DFT results

When CdHg4Mg2S7 (#160) is calculated with DFT (PBEsol), the cell volume per atom is 24.4 Å3/atom.